{"compound": "gas-phase ion-pair formation e⁻ + VH(vinyl)3 → VH(vinyl)2⁺ (rearranged) + C2H3⁻ + e⁻", "method": "ωB97M-V//ωB97X-D3(BJ)", "remark": "not checked against measurements; unsure, as CCSD(T) disagrees", "0 K thermochemical threshold energy [eV]": 7.01}
{"compound": "the gas-phase ion-pair formation e⁻ + GeCl2(NMe2) → GeCl2⁻ + NMe2⁺ (rearranged) + e⁻", "method": "PBE0-D3(BJ)//ωB97X-D3(BJ)", "remark": "not checked against measurements", "0 K thermochemical threshold energy [eV]": 5.66}
{"compound": "gas-phase dissociative electron attachment e⁻ + Zr(NMe2)(OH)3 → Zr(OH)3⁻ + NMe2", "method": "CCSD(T)//ωB97X-D3(BJ)", "remark": "not checked against measurements", "0 K thermochemical threshold energy [eV]": 3.37}
{"compound": "gas-phase ion-pair formation e⁻ + Co(CO)(NO)(NMe3) → Co(NO)(NMe3)⁻ (as loosely held pieces) + CO⁺ + e⁻", "method": "B2GP-PLYP-D3(BJ)//ωB97X-D3(BJ)", "remark": "not checked against measurements; another form is lower in this method", "0 K thermochemical threshold energy [eV]": 15.62}
{"compound": "gas-phase ion-pair formation e⁻ + NiCpF → NiCp⁺ + F⁻ + e⁻", "method": "CCSD(T)//ωB97X-D3(BJ)", "remark": "not checked against measurements", "0 K thermochemical threshold energy [eV]": 8.82}
{"compound": "gas-phase dissociative electron attachment e⁻ + InMe3(NHMe2) → InMe2(NHMe2)⁻ (as loosely held pieces) + CH3", "method": "CCSD(T)//ωB97X-D3(BJ)", "remark": "not checked against measurements", "0 K thermochemical threshold energy [eV]": 1.98}
{"compound": "gas-phase ion-pair formation e⁻ + Se(NH2)(OtBu) → Se(NH2)⁻ + OtBu⁺ (rearranged) + e⁻", "method": "CCSD(T)//ωB97X-D3(BJ)", "remark": "not checked against measurements", "0 K thermochemical threshold energy [eV]": 6.92}
{"compound": "the gas-phase dissociative electron attachment e⁻ + GaCl2(iPr-amd) → GaCl2 + iPr-amd⁻", "system": "iPr-amd: N,N'-diisopropylacetamidinato", "method": "B2GP-PLYP-D3(BJ)//ωB97X-D3(BJ)", "remark": "not checked against measurements", "0 K thermochemical threshold energy [eV]": 2.53}
{"compound": "the gas-phase dissociative electron attachment e⁻ + VEt4 → VEt3 + C2H5⁻", "method": "PBE0-D3(BJ)//ωB97X-D3(BJ)", "remark": "not checked against measurements", "0 K thermochemical threshold energy [eV]": 2.31}
{"compound": "gas-phase ion-pair formation e⁻ + TeH(OtBu) → TeH⁻ + OtBu⁺ (rearranged) + e⁻", "method": "r²SCAN-D4//ωB97X-D3(BJ)", "remark": "not checked against measurements", "0 K thermochemical threshold energy [eV]": 5.86}
{"compound": "gas-phase dissociative electron attachment e⁻ + BMe2(CH2Ph) → BMe(CH2Ph)⁻ + CH3", "method": "B2GP-PLYP-D3(BJ)//ωB97X-D3(BJ)", "remark": "not checked against measurements", "0 K thermochemical threshold energy [eV]": 4.15}
{"compound": "gas-phase ion-pair formation e⁻ + SeCl(NMe2) → SeCl⁻ + NMe2⁺ (rearranged) + e⁻", "method": "ωB97M-V//ωB97X-D3(BJ)", "remark": "not checked against measurements", "0 K thermochemical threshold energy [eV]": 5.65}
{"compound": "gas-phase dissociative electron attachment e⁻ + PtMe3(NH2) → PtMe3⁻ + NH2", "method": "B2GP-PLYP-D3(BJ)//ωB97X-D3(BJ)", "remark": "not checked against measurements", "0 K thermochemical threshold energy [eV]": 0.67}
{"compound": "gas-phase dissociative ionization e⁻ + ScCp2(SH) → ScCp(SH) + Cp⁺ + 2 e⁻", "method": "ωB97M-V//ωB97X-D3(BJ)", "remark": "not checked against measurements", "0 K thermochemical threshold energy [eV]": 12.63}
{"compound": "gas-phase dissociative ionization e⁻ + La(OEt)3 → La(OEt)2 + OEt⁺ (rearranged) + 2 e⁻", "method": "r²SCAN-D4//ωB97X-D3(BJ)", "remark": "not checked against measurements", "0 K thermochemical threshold energy [eV]": 10.77}
{"compound": "the gas-phase dissociative ionization e⁻ + SiCl3(iPr-amd) → SiCl2(iPr-amd)⁺ + Cl + 2 e⁻", "system": "iPr-amd: N,N'-diisopropylacetamidinato", "method": "PBE0-D3(BJ)//ωB97X-D3(BJ)", "remark": "not checked against measurements", "0 K thermochemical threshold energy [eV]": 9.04}
{"compound": "gas-phase ion-pair formation e⁻ + MnCp(CO)(PF3) → MnCp(CO)⁺ + PF3⁻ + e⁻", "method": "r²SCAN-D4//ωB97X-D3(BJ)", "remark": "not checked against measurements; a ground state's spin is unsure", "0 K thermochemical threshold energy [eV]": 8.00}
{"compound": "the gas-phase dissociative electron attachment e⁻ + VCp(OH) → V(OH) + Cp⁻", "method": "PBE0-D3(BJ)//ωB97X-D3(BJ)", "remark": "not checked against measurements", "0 K thermochemical threshold energy [eV]": 2.75}
{"compound": "electron-induced fragmentation of a free WCl5(NiPr2) molecule into WCl5 + NiPr2⁺ + 2e⁻ with the ion in a rearranged structure", "method": "r²SCAN-D4//ωB97X-D3(BJ)", "remark": "not checked against measurements", "0 K thermochemical threshold energy [eV]": 6.66}
{"compound": "the gas-phase dissociative electron attachment e⁻ + Sc(NMe2)2(OH) → Sc(NMe2)(OH) + NMe2⁻", "method": "CCSD(T)//ωB97X-D3(BJ)", "remark": "not checked against measurements", "0 K thermochemical threshold energy [eV]": 3.36}
{"compound": "the gas-phase dissociative ionization e⁻ + PtCl2(tmeda) → PtCl(tmeda)⁺ + Cl + 2 e⁻", "system": "tmeda: tetramethylethylenediamine", "method": "PBE0-D3(BJ)//ωB97X-D3(BJ)", "remark": "not checked against measurements", "0 K thermochemical threshold energy [eV]": 9.87}
{"compound": "gas-phase dissociative electron attachment e⁻ + SnCl3(OMe) → SnCl3⁻ + OCH3", "method": "CCSD(T)//ωB97X-D3(BJ)", "remark": "not checked against measurements", "0 K thermochemical threshold energy [eV]": -0.91}
{"compound": "gas-phase DEA channel MoO2Cl2(thf) + e⁻ → MoO2Cl2⁻ + THF", "system": "thf: tetrahydrofuran", "method": "ωB97M-V//ωB97X-D3(BJ)", "remark": "not checked against measurements", "0 K thermochemical threshold energy [eV]": -2.20}
{"compound": "the gas-phase dissociative electron attachment e⁻ + Mn(EtCp)(OH) → Mn(EtCp)⁻ + OH", "method": "ωB97M-V//ωB97X-D3(BJ)", "remark": "not checked against measurements", "0 K thermochemical threshold energy [eV]": 3.50}
{"compound": "NbF4(py)⁺/F⁻ ion pair formed from gas-phase NbF5(py) by electron impact, e⁻ + NbF5(py) → NbF4(py)⁺ + F⁻ + e⁻", "system": "py: pyridine", "method": "B2GP-PLYP-D3(BJ)//ωB97X-D3(BJ)", "remark": "not checked against measurements", "0 K thermochemical threshold energy [eV]": 8.79}
{"compound": "gas-phase ion-pair formation e⁻ + PtCl2(PMe3) → PtCl(PMe3)⁺ + Cl⁻ + e⁻", "method": "r²SCAN-D4//ωB97X-D3(BJ)", "remark": "not checked against measurements", "0 K thermochemical threshold energy [eV]": 7.47}
{"compound": "gas-phase dissociative electron attachment e⁻ + BMe2(OCH2CF3) → BMe2 + OCH2CF3⁻", "method": "CCSD(T)//ωB97X-D3(BJ)", "remark": "not checked against measurements", "0 K thermochemical threshold energy [eV]": 3.46}
{"compound": "gas-phase ion-pair formation e⁻ + NbCl5(NCMe) → NbCl4(NCMe)⁺ + Cl⁻ + e⁻", "system": "NCMe: acetonitrile", "method": "r²SCAN-D4//ωB97X-D3(BJ)", "remark": "not checked against measurements", "0 K thermochemical threshold energy [eV]": 6.36}
{"compound": "gas-phase dissociative ionization e⁻ + SiF(NMe2)3 → SiF(NMe2)2 + NMe2⁺ (rearranged) + 2 e⁻", "method": "ωB97M-V//ωB97X-D3(BJ)", "remark": "not checked against measurements", "0 K thermochemical threshold energy [eV]": 10.18}
{"compound": "appearance of Cl⁺ from gaseous MoCl6 under electron impact (co-products: MoCl5 + 2 e⁻)", "method": "CCSD(T)//ωB97X-D3(BJ)", "remark": "not checked against measurements; some of this molecule's thresholds have a large triples correction", "0 K thermochemical threshold energy [eV]": 14.17}
{"compound": "gas-phase dissociative ionization e⁻ + GeMe3(NiPr2) → GeMe3⁺ + NiPr2 + 2 e⁻", "method": "B2GP-PLYP-D3(BJ)//ωB97X-D3(BJ)", "remark": "not checked against measurements", "0 K thermochemical threshold energy [eV]": 9.43}
{"compound": "the gas-phase dissociative ionization e⁻ + Hf(NMe2)3(OSiH3) → Hf(NMe2)3⁺ + SiH3O + 2 e⁻", "method": "PBE0-D3(BJ)//ωB97X-D3(BJ)", "remark": "not checked against measurements", "0 K thermochemical threshold energy [eV]": 11.21}